Relaxed structures from a DFT study of a Si vacancy near the interface of nitrided SiO2 on the polar faces of 4H-SiC

They can include metastable forms and reference structures, such as a clean host or a free molecule. Learned potentials proposed many of the starting structures, and made any amorphous part.

A periodic cell (C83H3N13O62Si121, charge -3, net moment 1 μB), relaxed in r2SCAN:
282
Lattice="11.0972 0 0 -0.4268 11.089 0 -0.4669 -0.38 26.8402" pbc="T T T"
C 7.993 0.704 0.543
C 2.034 2.062 0.714
C 3.292 7.292 0.699
C 0.213 7.95 0.691
C 10.135 2.943 0.798
C 6.344 6.519 0.761
N 5.012 1.38 0.922
C 1.222 5.061 0.862
N 8.382 8.788 0.887
N 5.413 9.567 0.866
N 2.457 10.252 0.94
N 10.551 10.973 0.896
N 7.102 3.611 0.969
N 4.2 4.287 0.97
N 9.257 5.827 1.003
Si 9.736 1.136 1.318
Si 5.033 7.856 1.295
Si 2.001 8.553 1.344
Si 10.053 9.291 1.309
Si 7.111 10.008 1.267
Si 1.584 0.326 1.372
Si 6.688 1.905 1.361
Si 3.766 2.591 1.373
Si 0.77 3.336 1.434
Si 8.783 4.139 1.442
Si 5.849 4.779 1.447
Si 2.951 5.517 1.435
Si 8.055 7.078 1.414
Si 4.147 10.76 1.373
Si -0.151 6.252 1.475
C 9.693 1.135 3.212
C 6.72 1.858 3.241
C 5.002 7.775 3.2
C 2.001 8.499 3.231
C 10.135 9.241 3.211
C 7.138 10.031 3.185
C 1.587 0.38 3.251
C 3.721 2.593 3.258
C 0.754 3.336 3.291
C 8.84 4.091 3.298
C 5.864 4.83 3.302
C 2.891 5.567 3.293
C -0.11 6.289 3.317
C 7.989 7.059 3.279
C 4.151 10.736 3.25
Si 6.286 0.142 3.892
Si 3.296 0.871 3.906
Si 0.309 1.607 3.898
Si 8.417 2.355 3.901
Si 5.436 3.091 3.911
Si 2.462 3.832 3.925
Si 10.557 4.564 3.935
Si 7.566 5.33 3.935
Si 4.592 6.064 3.92
Si 1.601 6.789 3.923
Si 9.7 7.54 3.919
Si 6.708 8.299 3.875
Si 3.719 9.009 3.88
Si 0.731 9.741 3.889
Si 8.847 10.489 3.86
C 6.287 0.138 5.779
C 3.301 0.875 5.786
C 0.311 1.609 5.777
C 8.425 2.353 5.78
C 5.443 3.093 5.785
C 2.457 3.838 5.794
C 10.56 4.571 5.802
C 7.569 5.325 5.802
C 4.591 6.064 5.793
C 1.6 6.793 5.8
C 9.701 7.539 5.791
C 6.706 8.284 5.769
C 3.722 9.005 5.773
C 0.739 9.738 5.774
C 8.847 10.481 5.754
Si 1.593 0.372 6.419
Si 9.701 1.111 6.411
Si 6.72 1.86 6.43
Si 3.737 2.603 6.426
Si 0.748 3.337 6.426
Si 8.845 4.085 6.423
Si 5.862 4.823 6.438
Si 2.888 5.566 6.436
Si -0.115 6.307 6.43
Si 7.992 7.052 6.434
Si 5.005 7.785 6.439
Si 2.021 8.515 6.445
Si 10.13 9.26 6.431
Si 7.139 9.999 6.425
Si 4.153 10.73 6.434
C 1.597 0.366 8.282
C 9.703 1.105 8.275
C 6.725 1.864 8.296
C 3.741 2.61 8.283
C 0.749 3.339 8.29
C 8.841 4.091 8.28
C 5.859 4.819 8.304
C 2.891 5.567 8.298
C -0.118 6.312 8.29
C 7.998 7.048 8.304
C 5.006 7.778 8.309
C 2.021 8.515 8.324
C 10.133 9.262 8.307
C 7.14 9.995 8.299
C 4.153 10.732 8.309
Si 2.05 2.079 8.909
Si 10.106 2.839 8.885
Si 1.179 5.099 8.913
Si -0.102 -0.105 8.959
Si 7.996 0.628 8.954
Si 5.013 1.377 8.954
Si 7.142 3.593 8.956
Si 4.157 4.33 8.973
Si 9.281 5.809 8.953
Si 6.29 6.545 8.964
Si 3.305 7.285 8.993
Si 0.31 8.026 8.982
Si 8.424 8.773 8.962
Si 5.43 9.496 8.981
Si 2.447 10.238 8.988
C 10.101 2.834 10.722
C -0.096 -0.098 10.848
C 8 0.631 10.834
C 5.009 1.386 10.804
C 2.059 2.067 10.757
C 7.154 3.597 10.833
C 1.18 5.107 10.76
C 9.291 5.802 10.836
C 6.295 6.542 10.818
C 8.427 8.778 10.838
C 5.423 9.485 10.848
C 4.158 4.335 10.864
C 3.292 7.275 10.873
C 0.301 8.023 10.871
C 2.438 10.235 10.872
Si 0.75 3.334 11.171
Si 1.611 0.386 11.538
Si 9.718 1.138 11.457
Si 6.703 1.87 11.466
Si 3.728 2.599 11.492
Si 8.878 4.067 11.455
Si 5.881 4.835 11.504
Si 2.864 5.556 11.524
Si -0.104 6.283 11.517
Si 7.993 7.044 11.459
Si 10.131 9.276 11.507
Si 7.113 9.991 11.481
Si 4.157 10.731 11.535
Si 4.99 7.758 11.587
Si 2.035 8.512 11.556
C 0.747 3.324 12.889
C 9.735 1.166 13.347
C 6.721 1.881 13.326
C 8.026 7.052 13.312
C 7.105 9.997 13.348
C 4.17 10.861 13.29
C 3.683 2.627 13.394
C 8.921 4.05 13.363
C 5.919 4.798 13.407
C 2.834 5.51 13.442
C 5.058 7.607 13.362
C 1.783 8.434 13.374
C 10.104 9.317 13.405
C 1.6 0.415 13.507
C -0.116 6.236 13.458
Si 6.202 0.126 13.928
Si 0.378 1.83 13.91
Si 8.415 2.361 13.924
Si 2.236 3.749 13.895
Si -0.362 4.383 13.906
Si 7.662 5.329 13.92
Si 8.784 10.539 13.947
Si 3.381 0.842 13.999
Si 5.437 3.11 13.986
Si 4.579 6.02 14.038
Si 9.684 7.576 13.961
Si 6.628 8.239 13.964
Si 1.588 6.743 14.108
Si 0.731 9.749 14.122
C 0.743 3.304 15.201
H 6.734 8.239 15.446
O 3.365 9.01 15.381
O 8.405 2.197 15.573
O 7.945 5.426 15.551
O 8.553 10.739 15.592
N 6.3 0.409 15.697
O 3.618 1.007 15.65
O 4.569 5.679 15.699
N 9.502 7.748 15.685
N 5.392 3.091 15.764
N 1.593 6.801 15.88
N 0.676 9.449 15.87
Si 7.91 0.757 16.167
Si 2.185 8.488 16.214
Si 5.052 1.447 16.279
H 0.722 3.284 16.291
Si 8.985 6.296 16.427
Si 5.008 4.487 16.703
O 10.347 5.422 16.743
Si -0.637 8.755 16.715
Si 0.601 6.274 17.17
O 6.104 5.138 17.747
O 7.934 0.874 17.765
O 3.905 3.929 17.826
O 8.225 6.733 17.77
O -0.028 7.663 17.781
O 2.542 8.389 17.812
O 4.912 1.507 17.92
O 9.695 9.65 17.864
Si 6.865 6.327 18.508
O 1.151 5.656 18.618
Si 3.99 2.583 18.72
O 5.959 7.663 18.693
O 0.275 0.626 18.816
O 2.505 1.986 18.967
Si 7.619 0.392 19.249
Si 9.985 10.46 19.209
Si 2.458 8.84 19.318
O 6.042 10.332 19.331
O 2.073 10.414 19.402
Si 1.718 0.728 19.546
Si 5.523 8.83 19.716
O 9.005 -0.188 19.822
O 7.411 5.817 19.953
Si 0.671 6.397 19.999
O 3.938 8.776 19.979
O 7.371 1.733 20.132
O 10.127 6.226 20.141
O 1.432 7.846 20.125
O 4.596 2.803 20.214
O -0.407 9.804 20.569
Si 8.789 5.52 20.737
O 8.911 3.886 20.854
O 6.196 8.444 21.142
O 1.396 0.871 21.156
Si 7.898 2.705 21.319
O 1.171 5.659 21.382
Si 5.112 2.611 21.717
Si 0.195 10.679 21.809
O 6.531 3.38 21.902
O 5.426 1.071 22.152
O 8.564 6.103 22.229
O 7.593 10.406 22.165
O 8.628 1.83 22.484
Si 6.59 9.195 22.491
O 10.521 0.052 22.777
O 3.982 3.115 22.753
O 1.251 9.919 22.791
Si 8.962 0.326 22.987
Si 1.28 5.786 22.974
O 5.311 9.811 23.264
O 2.337 6.919 23.441
O 7.318 8.146 23.442
Si 5.279 0.241 23.531
O 1.823 4.377 23.535
Si 7.722 6.596 23.486
O 6.389 5.692 23.672
O -0.102 6.13 23.734
O 3.718 0.227 23.875
Si 3.175 3.665 24.025
Si 2.027 10.364 24.145
O 8.616 0.015 24.561
O 4.581 7.319 24.678
O 6.139 0.876 24.774
O 4.184 4.686 24.774
Si 5.286 5.864 24.829
O 8.629 6.535 24.806
Si 2.983 7.525 24.783
O 2.562 9.06 24.915
O 1.504 0.136 25.121
O 2.64 2.539 25.059
Si 10.121 6.053 25.095
O -0.053 2.162 25.208
O 8.273 2.368 25.345
Si 7.602 0.866 25.513
O 9.979 4.469 25.454
Si 1.424 1.655 25.685
Si 9.735 2.912 25.826
O 2.529 6.71 26.118
O -0.291 7.149 26.115
O 6.119 5.871 26.205
H 0.8 4.688 26.613

A periodic cell (C83H3N13O62Si121, charge -2), relaxed in r2SCAN:
282
Lattice="11.0972 0 0 -0.4268 11.089 0 -0.4669 -0.38 26.8402" pbc="T T T"
C 8.002 0.707 0.548
C 2.04 2.068 0.721
C 3.302 7.298 0.713
C 0.222 7.954 0.702
C 10.142 2.949 0.807
C 6.352 6.521 0.772
N 5.018 1.382 0.933
C 1.228 5.065 0.874
N 8.39 8.79 0.9
N 5.42 9.57 0.88
N 10.559 10.975 0.907
N 7.109 3.614 0.982
N 4.207 4.29 0.982
N 9.264 5.83 1.017
N 2.463 10.254 0.952
Si 9.743 1.14 1.325
Si 5.042 7.859 1.308
Si 10.061 9.294 1.319
Si 7.119 10.011 1.276
Si 1.591 0.33 1.379
Si 6.695 1.907 1.367
Si 3.772 2.594 1.382
Si 0.776 3.34 1.443
Si 2.958 5.521 1.444
Si 8.063 7.081 1.425
Si 2.008 8.557 1.357
Si 4.153 10.762 1.383
Si 8.79 4.142 1.453
Si 5.855 4.781 1.457
Si -0.145 6.256 1.486
C 9.699 1.136 3.224
C 5.008 7.776 3.215
C 2.007 8.501 3.247
C 10.142 9.242 3.225
C 7.145 10.032 3.198
C 1.593 0.382 3.262
C 6.726 1.858 3.252
C 3.726 2.595 3.27
C 0.76 3.338 3.304
C 8.847 4.092 3.312
C 5.87 4.831 3.314
C 2.896 5.569 3.306
C -0.103 6.292 3.331
C 7.995 7.06 3.293
C 4.157 10.736 3.263
Si 6.292 0.142 3.901
Si 3.302 0.872 3.915
Si 0.316 1.608 3.907
Si 8.423 2.355 3.909
Si 5.441 3.091 3.919
Si 2.468 3.834 3.935
Si 10.563 4.566 3.947
Si 7.571 5.331 3.944
Si 4.597 6.065 3.929
Si 1.606 6.791 3.935
Si 9.706 7.542 3.93
Si 6.714 8.3 3.885
Si 3.725 9.009 3.892
Si 0.737 9.742 3.901
Si 8.854 10.489 3.871
C 6.292 0.137 5.792
C 3.305 0.873 5.8
C 0.317 1.607 5.791
C 8.43 2.35 5.792
C 5.447 3.091 5.796
C 2.462 3.838 5.809
C 10.566 4.574 5.819
C 7.572 5.324 5.814
C 4.595 6.064 5.807
C 1.604 6.794 5.817
C 9.706 7.538 5.808
C 6.71 8.282 5.783
C 3.726 9.005 5.79
C 0.744 9.736 5.792
C 8.855 10.477 5.771
Si 1.599 0.37 6.43
Si 9.706 1.108 6.419
Si 6.724 1.858 6.437
Si 3.741 2.601 6.434
Si 0.752 3.336 6.434
Si 8.849 4.084 6.43
Si 5.866 4.821 6.445
Si 2.893 5.566 6.448
Si -0.109 6.31 6.447
Si 7.995 7.05 6.441
Si 5.009 7.784 6.45
Si 10.138 9.255 6.447
Si 7.143 9.997 6.433
Si 4.157 10.729 6.445
Si 2.026 8.515 6.46
C 1.602 0.361 8.3
C 9.706 1.1 8.287
C 6.726 1.86 8.308
C 3.744 2.605 8.296
C 0.752 3.335 8.303
C 8.844 4.088 8.29
C 5.861 4.815 8.316
C 2.894 5.566 8.317
C -0.111 6.317 8.318
C 8 7.043 8.315
C 5.008 7.775 8.326
C 2.029 8.513 8.348
C 10.144 9.252 8.337
C 7.143 9.99 8.312
C 4.156 10.727 8.326
Si 2.052 2.075 8.916
Si 10.107 2.835 8.889
Si 1.181 5.094 8.922
Si -0.1 -0.108 8.967
Si 7.998 0.624 8.959
Si 5.015 1.372 8.963
Si 7.144 3.589 8.959
Si 4.158 4.325 8.977
Si 9.283 5.806 8.957
Si 6.29 6.54 8.97
Si 3.309 7.285 9.012
Si 0.333 8.027 9.022
Si 8.426 8.767 8.967
Si 5.433 9.491 8.991
Si 2.453 10.233 9.007
C 10.097 2.828 10.729
C 7.997 0.624 10.844
C 5.009 1.379 10.82
C 2.056 2.061 10.769
C 7.151 3.591 10.84
C 1.178 5.099 10.773
C 9.289 5.798 10.842
C 6.293 6.532 10.828
C 8.426 8.768 10.845
C -0.099 -0.104 10.861
C 4.154 4.325 10.873
C 3.3 7.271 10.906
C 5.423 9.477 10.863
C 2.446 10.234 10.905
C 0.341 8.027 10.957
Si 0.744 3.325 11.175
Si 1.605 0.383 11.542
Si 9.712 1.133 11.46
Si 6.702 1.865 11.47
Si 3.723 2.59 11.497
Si 8.873 4.06 11.455
Si 5.875 4.823 11.503
Si 2.861 5.543 11.526
Si -0.109 6.269 11.518
Si 7.989 7.034 11.459
Si 10.123 9.271 11.508
Si 7.111 9.985 11.485
Si 4.165 10.732 11.55
Si 5.002 7.746 11.6
Si 2.099 8.527 11.646
C 0.732 3.311 12.896
C 6.708 1.871 13.334
C 8.008 7.035 13.313
C 4.158 10.841 13.315
C 9.72 1.156 13.353
C 3.668 2.613 13.406
C 8.902 4.038 13.367
C 5.9 4.781 13.406
C 2.819 5.492 13.447
C -0.156 6.211 13.449
C 5.051 7.598 13.382
C 10.056 9.3 13.399
C 7.088 9.988 13.355
C 1.579 0.406 13.521
C 1.872 8.458 13.602
Si 6.196 0.124 13.939
Si 0.357 1.823 13.918
Si 8.4 2.35 13.928
Si 2.219 3.728 13.904
Si -0.389 4.357 13.907
Si 7.636 5.311 13.915
Si 8.755 10.536 13.95
Si 3.369 0.836 14.006
Si 5.423 3.098 13.993
Si 4.574 6.003 14.04
Si 9.651 7.556 13.959
Si 6.624 8.226 13.968
Si 1.519 6.654 14.09
Si 0.612 9.773 14.106
O 2.864 8.764 14.724
C 0.724 3.293 15.21
O 7.892 5.407 15.55
H 6.733 8.234 15.453
O 8.398 2.189 15.575
O 8.552 10.725 15.599
N 6.298 0.399 15.716
O 3.621 0.956 15.665
O 4.557 5.68 15.707
N 9.469 7.722 15.685
N 5.375 3.087 15.77
N 1.534 6.734 15.863
N 0.584 9.458 15.86
Si 1.991 8.42 16.076
Si 7.914 0.751 16.181
Si 5.048 1.445 16.293
H 0.7 3.268 16.3
Si 8.94 6.267 16.417
Si 5.004 4.488 16.715
O 10.296 5.386 16.729
Si 10.387 8.739 16.727
Si 0.547 6.212 17.162
O 2.731 8.572 17.508
O 0.01 7.655 17.736
O 7.976 0.879 17.772
O 3.901 3.937 17.834
O 6.1 5.146 17.756
O 8.234 6.716 17.775
O 4.901 1.51 17.928
O 9.658 9.607 17.901
Si 6.873 6.326 18.523
O 1.119 5.602 18.587
Si 3.978 2.589 18.729
O 6.002 7.685 18.674
O 0.241 0.621 18.805
O 2.483 2.002 18.937
Si 2.511 8.879 19.085
O 2.05 10.42 19.197
Si 9.981 10.443 19.23
Si 7.649 0.415 19.26
O 6.068 10.361 19.305
Si 1.709 0.721 19.486
Si 5.55 8.862 19.678
O 3.951 8.818 19.804
O 9.014 -0.191 19.853
Si 0.692 6.424 19.949
O 1.513 7.849 19.868
O 7.424 5.832 19.965
O 7.399 1.763 20.12
O 10.147 6.258 20.118
O 4.582 2.795 20.22
O -0.376 9.768 20.557
Si 8.814 5.544 20.739
O 8.936 3.911 20.855
O 1.459 0.806 21.108
O 6.143 8.482 21.133
Si 7.916 2.731 21.318
O 1.21 5.794 21.366
Si 5.126 2.619 21.72
Si 0.22 10.658 21.798
O 6.54 3.403 21.88
O 5.456 1.082 22.152
O 8.592 6.131 22.226
O 7.579 10.425 22.166
O 8.638 1.848 22.479
Si 6.573 9.214 22.488
O 10.526 0.066 22.724
O 4.005 3.117 22.763
O 1.254 9.913 22.809
Si 8.969 0.34 22.975
Si 1.306 5.839 22.97
O 5.3 9.822 23.273
O 7.313 8.155 23.415
Si 5.285 0.259 23.535
O 1.854 4.41 23.47
Si 7.737 6.612 23.485
O 2.357 6.963 23.459
O 6.411 5.7 23.682
O -0.081 6.145 23.737
O 3.718 0.26 23.857
Si 3.182 3.69 24.015
Si 2.042 10.383 24.153
O 8.638 0.034 24.552
O 4.608 7.336 24.695
O 6.15 0.881 24.778
O 4.188 4.71 24.769
Si 5.304 5.875 24.837
O 8.652 6.57 24.8
Si 3.012 7.555 24.803
O 2.602 9.095 24.931
O 1.514 0.157 25.121
O 2.624 2.58 25.053
Si 10.137 6.069 25.097
O -0.053 2.175 25.214
O 8.277 2.38 25.353
Si 7.616 0.873 25.513
O 9.98 4.485 25.456
Si 1.427 1.675 25.688
Si 9.738 2.927 25.833
O 2.544 6.734 26.129
O -0.277 7.156 26.126
O 6.13 5.868 26.217
H 0.803 4.693 26.624

A periodic cell (C83H3N13O62Si121, charge -2), relaxed in r2SCAN:
282
Lattice="11.0972 0 0 -0.4268 11.089 0 -0.4669 -0.38 26.8402" pbc="T T T"
C 7.989 0.708 0.538
C 2.028 2.066 0.713
C 3.287 7.292 0.688
C 0.209 7.953 0.678
C 10.131 2.945 0.793
C 6.339 6.521 0.751
N 5.007 1.385 0.917
C 1.217 5.064 0.859
N 8.376 8.792 0.88
N 5.407 9.572 0.86
N 2.452 10.257 0.937
N 10.546 10.977 0.893
N 7.096 3.615 0.965
N 4.195 4.291 0.967
N 9.251 5.83 0.998
Si 9.731 1.141 1.308
Si 6.683 1.909 1.349
Si 5.027 7.859 1.279
Si 1.996 8.557 1.328
Si 10.048 9.295 1.294
Si 7.105 10.014 1.254
Si 1.579 0.331 1.363
Si 3.76 2.595 1.363
Si 0.765 3.339 1.425
Si 8.778 4.142 1.429
Si 5.843 4.783 1.436
Si 2.945 5.521 1.427
Si 8.05 7.082 1.4
Si 4.141 10.765 1.361
Si -0.157 6.256 1.462
C 1.58 0.386 3.245
C 9.686 1.141 3.207
C 6.713 1.864 3.236
C 4.995 7.78 3.191
C 1.995 8.504 3.221
C 10.128 9.246 3.203
C 7.131 10.037 3.178
C 4.145 10.741 3.243
C 3.716 2.599 3.253
C 0.748 3.341 3.287
C 8.833 4.096 3.292
C 5.858 4.836 3.296
C 2.885 5.571 3.289
C -0.117 6.295 3.309
C 7.982 7.064 3.27
Si 8.84 10.495 3.847
Si 6.279 0.149 3.879
Si 3.29 0.877 3.893
Si 0.302 1.612 3.886
Si 8.409 2.361 3.89
Si 5.43 3.097 3.9
Si 2.456 3.836 3.913
Si 10.549 4.57 3.921
Si 7.559 5.336 3.922
Si 4.586 6.071 3.906
Si 1.593 6.794 3.908
Si 9.692 7.546 3.905
Si 6.702 8.305 3.859
Si 3.713 9.014 3.865
Si 0.725 9.745 3.874
C 8.839 10.489 5.746
C 6.279 0.148 5.773
C 3.294 0.882 5.78
C 0.303 1.616 5.77
C 8.415 2.361 5.777
C 5.437 3.103 5.782
C 2.451 3.842 5.788
C 10.55 4.579 5.792
C 7.56 5.333 5.795
C 4.584 6.073 5.787
C 1.591 6.799 5.79
C 9.691 7.546 5.784
C 6.7 8.292 5.761
C 3.715 9.013 5.765
C 0.731 9.744 5.764
Si 1.585 0.379 6.402
Si 9.693 1.119 6.396
Si 6.71 1.869 6.421
Si 3.733 2.61 6.413
Si 0.738 3.346 6.408
Si 8.836 4.094 6.411
Si 5.856 4.834 6.427
Si 2.879 5.571 6.416
Si -0.125 6.314 6.413
Si 7.983 7.058 6.42
Si 5 7.795 6.42
Si 2.012 8.522 6.425
Si 10.121 9.267 6.414
Si 7.131 10.009 6.407
Si 4.145 10.738 6.417
C 1.589 0.377 8.27
C 9.693 1.117 8.265
C 6.71 1.875 8.302
C 3.741 2.616 8.279
C 0.738 3.352 8.275
C 8.831 4.102 8.275
C 5.853 4.835 8.307
C 2.883 5.572 8.283
C -0.13 6.32 8.279
C 7.985 7.054 8.301
C 5.001 7.791 8.3
C 2.012 8.522 8.311
C 10.123 9.272 8.294
C 7.13 10.008 8.29
C 4.144 10.738 8.304
Si -0.112 -0.094 8.943
Si 7.992 0.64 8.941
Si 4.999 1.377 8.947
Si 2.039 2.096 8.884
Si 10.098 2.85 8.871
Si 7.135 3.606 8.945
Si 1.169 5.111 8.895
Si 9.273 5.819 8.943
Si 8.414 8.784 8.94
Si 4.148 4.34 8.956
Si 6.279 6.562 8.956
Si 3.297 7.289 8.958
Si 0.297 8.034 8.959
Si 5.425 9.508 8.956
Si 2.433 10.246 8.965
C 2.048 2.093 10.722
C 10.091 2.85 10.713
C 1.172 5.128 10.747
C -0.105 -0.082 10.826
C 7.994 0.648 10.829
C 4.994 1.378 10.835
C 7.143 3.612 10.832
C 9.277 5.816 10.837
C 6.284 6.563 10.847
C 3.295 7.279 10.844
C 0.283 8.029 10.846
C 8.413 8.791 10.809
C 5.42 9.5 10.85
C 4.153 4.344 10.855
C 2.427 10.241 10.859
Si 0.742 3.351 11.152
Si 9.722 1.152 11.447
Si 1.592 0.407 11.527
Si 6.704 1.884 11.45
Si 3.699 2.615 11.471
Si 8.874 4.08 11.452
Si 5.87 4.84 11.492
Si 2.851 5.564 11.507
Si -0.113 6.298 11.511
Si 8.003 7.074 11.461
Si 4.987 7.769 11.518
Si 1.98 8.508 11.509
Si 10.131 9.295 11.5
Si 7.134 10.009 11.47
Si 4.136 10.734 11.481
C 0.736 3.378 12.872
C 9.736 1.194 13.337
C 6.691 1.898 13.314
C 8.016 7.077 13.322
C 2.086 8.349 13.314
C 10.009 9.286 13.313
C 7.126 10.032 13.35
C 1.644 0.613 13.367
C 3.705 2.641 13.372
C 8.906 4.065 13.366
C 5.914 4.852 13.4
C 2.835 5.512 13.444
C 4.983 7.745 13.44
C 4.141 10.723 13.364
C -0.124 6.264 13.452
Si 6.261 0.166 13.947
Si 0.379 1.849 13.886
Si 8.418 2.37 13.932
Si 2.221 3.746 13.89
Si -0.365 4.409 13.915
Si 7.674 5.356 13.935
Si 3.308 0.884 14.007
Si 5.432 3.146 13.988
Si 9.729 7.643 14.005
Si 6.723 8.287 13.985
Si 3.649 9.003 13.979
Si 8.877 10.557 13.961
Si 4.556 5.986 14.065
Si 1.557 6.77 14.123
C 0.749 3.306 15.187
H 6.736 8.288 15.467
O 3.644 0.997 15.63
O 8.391 2.201 15.575
O 7.95 5.47 15.55
O 3.464 8.967 15.594
O 8.573 10.75 15.593
N 6.314 0.415 15.693
O 4.56 5.685 15.709
N 9.564 7.779 15.723
N 5.389 3.11 15.752
N 1.593 6.827 15.889
Si 7.94 0.752 16.189
Si 5.067 1.466 16.279
H 0.74 3.272 16.275
N 0.781 9.53 16.31
Si 9.025 6.317 16.434
Si 2.087 8.52 16.38
Si 5.001 4.489 16.731
O 10.364 5.375 16.669
Si -0.558 8.752 16.856
Si 0.603 6.214 17.183
O 6.098 5.143 17.747
O 7.929 0.858 17.778
O 3.892 3.905 17.817
O 8.243 6.699 17.776
O 4.936 1.512 17.906
O -0.09 7.515 17.881
O 2.737 8.219 17.863
O 9.597 9.527 17.978
Si 6.883 6.318 18.523
O 1.169 5.56 18.608
Si 3.974 2.555 18.719
O 5.982 7.658 18.697
O 0.284 0.535 18.805
O 2.512 1.902 18.905
Si 7.63 0.39 19.278
Si 2.523 8.758 19.342
O 6.065 10.315 19.348
Si 9.97 10.407 19.254
O 2.109 10.326 19.351
Si 1.74 0.632 19.5
Si 5.561 8.81 19.75
O 9.026 -0.133 19.868
O 7.414 5.787 19.957
Si 0.677 6.343 19.978
O 7.342 1.738 20.133
O 10.137 6.169 20.144
O 1.462 7.782 20.115
O 3.982 8.75 20.059
O 4.562 2.784 20.209
O -0.415 9.76 20.613
Si 8.792 5.499 20.752
O 8.897 3.868 20.884
O 1.456 0.801 21.116
O 6.275 8.416 21.149
Si 7.87 2.696 21.334
O 1.178 5.617 21.373
Si 5.085 2.6 21.716
Si 0.213 10.665 21.817
O 6.498 3.376 21.899
O 5.405 1.06 22.145
O 8.56 6.118 22.228
O 7.637 10.379 22.19
O 8.588 1.82 22.502
Si 6.62 9.179 22.508
O 3.95 3.104 22.742
O 10.551 0.112 22.767
O 1.245 9.901 22.818
Si 8.985 0.329 22.996
Si 1.276 5.773 22.963
O 5.317 9.8 23.235
O 2.334 6.908 23.429
Si 5.279 0.224 23.52
Si 7.72 6.585 23.496
O 7.312 8.135 23.49
O 1.807 4.372 23.558
O 6.389 5.676 23.669
O -0.107 6.132 23.719
O 3.725 0.202 23.893
Si 3.164 3.656 24.026
Si 2.03 10.346 24.164
O 8.65 0.021 24.575
O 4.576 7.304 24.675
O 6.152 0.857 24.757
O 4.186 4.668 24.771
Si 5.283 5.849 24.821
O 8.627 6.508 24.816
Si 2.977 7.506 24.774
O 2.557 9.039 24.935
O 1.508 0.122 25.14
O 2.64 2.527 25.062
Si 10.127 6.048 25.083
O -0.058 2.148 25.207
O 8.267 2.376 25.345
Si 7.609 0.866 25.501
O 9.999 4.464 25.454
Si 1.42 1.647 25.681
Si 9.735 2.91 25.817
O 2.527 6.687 26.112
O -0.29 7.149 26.106
O 6.115 5.862 26.201
H 0.798 4.69 26.61
